Calculated properties

Compound & System & Method & d$_{min}$(Al–Ru), adsorbate Al to surface Ru [Å] & d$_{min}$(Al_ads-Al_surf) [Å] & d$_{min}$(N–Ru), adsorbate N to surface Ru [Å] & Longest intra-adsorbate Al-C bond length [Å] & Longest C-C bond length in the adsorbate [Å] & Longest intra-adsorbate Al-N bond length [Å] \\
\hline
Al(Me-amd)(C2H5) adsorbed on Al/Ru-terminated RuAl(110) & Me-amd: N,N'-dimethylacetamidinate & rev-vdW-DF2 & 2.51 & 2.95 & 2.30 & 2.43 & 1.53 & 2.03 \\